DFT results

Calculations on an F atom (bonded to Hf of the surface) of reacted hexafluorobutadiene (split into C4F5 (on Hf and O) and F (on Hf)) on fluorinated m-HfO₂(001) with 7.6 bridging F/nm² (adsorbate coverage of 0.95 per nm²) with r2SCAN+rVV10 (remark: one of several forms of this termination; the surface is metastable, as it has a lower form; other products may be lower) yield a bond length F-Hf (to the surface) of 1.91 Å and a height above the adsorbate-free surface's top heavy atom of 0.8 Å.